Simulation summary

Formula & Space group & Functional & Volume [A^3/atom] \\
\hline
Ba2Zr2Si3O12 & P213 & DFT-r2SCAN & 14.5 \\
MgTiPtZn & F-43m & DFT-r2SCAN & 15.5 \\
monoclinic KMnP₄O₁₂ & C2/m, No. 12 & r2SCAN+U & 14.6 \\
Cs2MgTiS4 & Fddd & r2SCAN+rVV10 & 31.6 \\